Calculated properties

[LC-ωPBE-D3(BJ)/SMD//B3LYP-D4] breaking of the germanium–germanium bond in Ge(OH)3-GeH3 (a molecular model of germanium) by the HF2⁻ anion with the NH4⁺ cation in water, 3 more explicit waters, c(etchant) = 1 mol/L, etchant preassembled, direct reaction with no adduct, alternative to the lowest route found (remark: this method missed its lab check; ωB97M-V's barriers for Ge and SiGe are far above those from measured etch rates): Gibbs energy of activation at 25 °C taken as the largest increase from the reactants or any preceding minimum = 166.2 kJ/mol
[ωB97M-V/C-PCM//B3LYP-D4] Si–Si bond cleavage by water in the Si cluster model SiF3-SiH2OH in the aqueous phase, competing associative path, not the lowest found, 3 extra explicit waters, pure water (remark: this method missed its lab check): Gibbs energy of activation at 25 °C taken as the largest increase from the reactants or any preceding minimum = 92.3 kJ/mol